Calculated properties

monoclinic ZrO2 (space group P21/c), F on O's site next to N on O's site, charge -1, spin 1/2, on the O site with 4 Zr at a mean 2.21 Å and the O site with 3 Zr at a mean 2.09 Å, about C1 symmetry, nucleus: Zr with 7 O at 2.05 to 2.30 Å, 3.3 Å from the atom with the most spin; PBEsol on HSE06 geometries (remark: hardly checked against measurements for such a metal; much of the isotropic part may be the PAW potential's error; the isotropic part is numerically unsure by about 3 MHz; the orbital term is left out, and may be large; the isotropic part lacks core polarization); ⁹¹Zr Fermi contact term A_iso: 10.3 MHz